{"compound": "clean Cu(111)", "system": "one impact of a neutral 50 eV Ar atom, θ_i = 30° from the normal, impact parameters b_1 = 0.53 Å and b_2 = 1.92 Å (both top-layer Cu), T_s = 0 K, depth = 0 at the topmost host atom, negative above", "method": "r²SCAN molecular dynamics", "remark": "one trajectory, not a mean", "potential energy change at 149.7 fs [eV]": 20.14, "potential energy change at 526.4 fs [eV]": 7.32}
{"compound": "the reaction cyclo[C(CF3)CHC(CF3)OSiHO]* → SiHOC(CF3)(CHC(CF3)(O))* on Ir(111)", "method": "harmonic transition-state theory on rev-vdW-DF2", "remark": "this method missed its lab check on barriers", "lg(k_fwd/s⁻¹) at 200 °C": 5.2, "lg(k_fwd/s⁻¹) at 300 °C": 6.6, "lg(k_fwd/s⁻¹) at 400 °C": 7.5, "log10 k_r (s⁻¹) for the reverse reaction at 300 °C": 10.5}
{"compound": "MnCl2(10-14)", "system": "reaction Mn* + N2H4(g) → Mn(N2H4)* at a top Mn atom (originally bonded to 5 Cl), 1.58 nm² supercell", "method": "HSE06-D3(BJ)//r²SCAN+rVV10", "remark": "not checked against measurements", "energy change on ligand uptake [eV]": -1.07}
{"compound": "Cl-terminated m-HfO2(-111) (9.2 Cl nm⁻²)", "system": "reaction Hf* + 4 Cl* + 3 Htfac(g) → Hf vacancy + HfCl(tfac)3(g) + 3 HCl(g) (tfac = trifluoroacetylacetonate) at a top Hf atom (originally bonded to 4 O and 3 Cl), 1.31 nm² supercell", "method": "r²SCAN+rVV10", "remark": "this method missed its lab check on which materials etch; includes the strain of a crowded layer; may include a rearrangement of the surface", "energy of the overall reaction per atom removed [eV]": 0.55}
{"compound": "Si dangling bond back-bonded to three O atoms near the interface of SiO2 on Si0.5Ge0.5(001) strained to Si", "system": "3.6 Å into the amorphous SiO2 from interface 2, total charge 0, reaction: Si• + NH3 → Si-NH2 + H", "method": "r²SCAN + harmonic transition-state theory", "remark": "one path at one site in one model; the bonds that change differ from those named; an end point may not be fully relaxed; more than one step, with one saddle converged; the products have a lower arrangement; only H's modes are counted; no tunnelling; not checked against measurements", "reverse H/D kinetic isotope effect at 125 °C": 1.2, "reverse H/D kinetic isotope effect at 400 °C": 1.3}
{"compound": "α-quartz silicon(IV) oxide", "system": "pair made of Si-site Hf and the F interstitial, total magnetic moment 0 μB for q = +1 and 1 μB for q = 0, metastable configuration at q = +1", "method": "HSE06", "remark": "the same atoms are lower as another defect", "ΔQ in the one-dimensional configuration coordinate diagram (+1/0) [amu^½ Å]": 6.00, "maximum atomic displacement between charge states +1 and 0 [Å]": 0.89}
{"compound": "transition state of the gas-phase silylation Cu(dmap)2 + Si2H6 → Cu(SiH3)(dmap) + SiH3OCH(CH2N(CH3)2)(CH3)", "system": "doublet path; dmap: 1-dimethylamino-2-propoxide", "method": "ωB97X-D3(BJ)", "modulus of the imaginary frequency ω‡ [cm-1]": 94, "d(Cu–Si) of the additional bond between the reactants [Å]": 2.62, "Mayer bond order of the additional Cu–Si bond between the two reactants": 0.26, "Hirshfeld fragment charge (first reactant) [e]": 0.30, "spin density summed over the first reactant's atoms": 0.89}
{"compound": "Si on Hf's site near the interface of orthorhombic Hf0.5Zr0.5O2(100) on amorphous SiO2", "system": "0.1 Å into the amorphous SiO2 from interface 1, at a site bonded to 6 O", "method": "HSE06", "remark": "one site in one model; a metastable level; includes a wider rearrangement of the stack; not converged with the cell's size; this method missed its lab check; includes rebonding", "Franck–Condon level for the -2 → -1 charge change, measured up from the VBM of orthorhombic Hf0.5Zr0.5O2 [eV]": 0.62, "lattice relaxation energy following the vertical -2 → -1 transition [eV]": 3.97, "ΔQ = (Σ m_i ΔR_i²)^½ between charge states -1 and -2 [amu^½ Å]": 14.6}
{"compound": "gas-phase oxidative addition NbHCp2 + H2O → NbH2Cp2(OH)", "method": "ωB97M-V//ωB97X-D3(BJ)", "remark": "this method missed its lab check on activation energies", "enthalpy of activation at 298 K (singlet pathway, from separated reactants) [kJ mol⁻¹]": 35.2}
{"compound": "non-crystalline In-Zn oxide of metal composition In:Zn = 1:5", "system": "O atom (neighbours Zn at 1.91 Å (which has 2 O), Zn at 2.00 Å (4 O), Zn at 2.09 Å (4 O), In at 2.24 Å (6 O); 2.84 Å from the defect) at an O vacancy (charge 0; the missing O was bonded to 1 In and 3 Zn; nearest metals Zn at 1.3 Å, Zn at 1.5 Å, Zn at 2.1 Å, In at 2.6 Å and In at 3.4 Å), broadening of 1 eV, energy axis shifted so the ZnO peak matches experiment", "method": "LAK with a full core hole on r²SCAN geometries", "remark": "not checked against measurements; a learned potential made the glass; includes a lasting rearrangement of the glass", "X-ray absorption cross-section σ at O K-edge peak 1 of 4 [Mb]": 1.17, "maximum cross-section σ_max of O K-edge absorption peak 2 of 4 [Mb]": 0.80, "O K-edge XANES peak cross-section (peak 3 of 4) [Mb]": 0.49, "O K-edge absorption cross section at the 4th of 4 peaks [Mb]": 0.41}
{"compound": "Ge-H oxidation of Ge(GeH3)2F-H (Ge cluster model) by CH3COOOH(aq)", "system": "3 extra explicit H2O, [etchant] = 1 M, multistep oxidation pathway", "method": "PBE0-D3(BJ)/SMD//B3LYP-D4", "remark": "this method missed its lab check", "Gibbs energy of the second transition state relative to the separated reactants (Ge-O forms, H-O forms, Ge-H breaks and O-O breaks, 25 °C) [kJ/mol]": 99.1}
{"compound": "amorphous 1:1:2 indium-gallium-zinc oxide", "system": "O atom (bonded to 2 Ga and 2 Zn; 3.91 Å from the defect) at an O vacancy with one H 3.1 Å away (charge -1; as H on metal; the missing O was bonded to 2 Ga and 1 Zn; the metals nearest to the vacant site are In at 1.8 Å, Zn at 2.1 Å, Ga at 2.7 Å, In at 3.0 Å and Ga at 3.1 Å)", "method": "HSE06 on r²SCAN geometries", "remark": "such values missed their lab check; a learned potential made the glass; it may ionize in a larger cell; metals trap two of the electrons, and in HSE06 such forms are almost never as stable as charge +1", "oxygen-17 quadrupolar coupling C_Q [MHz]": -1.63}
{"compound": "(2×1) Si(100) with one bromine atom chemisorbed on each atom of the surface dimers", "system": "etch step (*Si)2(*SiBr)SiBr + H2O(g) → (*Si)2(*SiBr)Si(OH) + HBr(g) (H2O replacing Br), cell area 1.18 nm²", "method": "RPBE//r²SCAN+rVV10", "remark": "not checked against measurements", "E_ads of the reactant (negative if bound) [eV]": 0.41, "ΔE (separated reactants → separated products) [eV]": -0.02, "energy of the adsorbed products relative to the separated reactants [eV]": 0.00, "desorption energy E_des of the volatile product [eV]": -0.02}
{"compound": "hydroxylated α-Al2O3(0001), with 15.3 bridging OH per nm²", "system": "F atom (in a molecule with no bond to the surface; bonded to H; accepting 2 H bonds from O, donating an H bond to O) of intact adsorbed HF, coverage 0.73 per nm²", "method": "r²SCAN ΔSCF on r²SCAN+rVV10 geometries", "remark": "not checked against measurements", "F 1s binding energy minus that of F bonded to H in gaseous HF [eV]": -4.56, "F 1s BE shift, initial-state part (reference: F bonded to H in gas-phase HF) [eV]": -2.11, "electronic relaxation part of the fluorine 1s XPS shift, referenced to F attached to H in HF vapour [eV]": -2.45}
{"compound": "cubic TiN (titanium(III) nitride)", "space_group": "Fm-3m, cubic", "system": "vacancy-mediated migration of Sn, N-site substitutional–vacancy pair, vacancy also on the N site", "method": "r²SCAN", "remark": "not checked against measurements; activation energies built on it missed their lab check", "migration energy for three-dimensional diffusion [eV]": 3.17, "E_saddle,max (solute hops) − E_min (solute–vacancy pair) [eV]": 1.77}
{"compound": "ordered Hf0.5Zr0.5O2", "space_group": "Pc, monoclinic", "system": "pair made of Hf-site Y and an O vacancy, polar orthorhombic phase, Hf and Zr in alternate (001) planes, charge 0, spin 1/2, on the O site with 2 Hf and 1 Zr at a mean 2.11 Å, about C1 symmetry, nucleus: Y with 7 O at 2.21 to 3.02 Å, part of the defect, 3.8 Å from the atom with the most spin", "method": "r²SCAN on HSE06 geometries", "remark": "the isotropic part lacks core polarization", "isotropic part of the ⁸⁹Y hyperfine tensor [MHz]": -71.1, "⁸⁹Y dipolar hyperfine coupling constant T (A∥ = A_iso + 2T) [MHz]": -6.57}